Simulation summary

TcMnF6 (Fm-3m), FM state by PBEsol+U → net magnetic moment μ 0.2 Bohr magnetons per atom